Crystal	Space group	System	Method	Remark	Result
tetragonal NiMn7N2	P4/mmm, no. 123	-	PBEsol	doubtful	net magnetization 0.6 μB/atom
tetragonal Al2Pd5Mg	I4/mmm, no. 139	-	PET-OMat-S (machine-learned potential)	-	K_0 131 GPa
C8H4Cl2N2	C2/c	at 8 GPa	rVV10	without LO-TO splitting	highest-frequency Γ mode without LO–TO splitting 3174 cm-1
KOH	R3m	-	SevenNet-l3i5 (machine-learned potential)	doubtful: the cell is unstable against strain in DFT	K_0 17 GPa
MgCl2 (magnesium chloride)	-	sheet, biaxial in-plane strain ε = +0.5%	r²SCAN	-	harmonic average of the effective mass of holes over crystal directions 1.005 m₀; E(ε) − E(0) 0.132 meV atom⁻¹; mean in-plane 2D stress (positive = tensile) 0.268 N/m
tetragonal BiLu2O2	I4/mmm, no. 139	at 2.5 gigapascals	HSE06	-	N(E) within ~0.2 eV of E_F 0.084 states/eV per atom
In5AlSb6	Pm	-	PET-MAD-S 1.6 (machine-learned potential)	-	enthalpy of formation -0.2 eV per atom
trigonal Ni2Pd	P-3m1, no. 164	+1.5% biaxial strain parallel to (0001)	PET-OMat-S (machine-learned potential)	-	E(ε) − E(0) 5.932 meV atom⁻¹; mean in-plane stress σ_∥ (positive = tensile) 4.869 GPa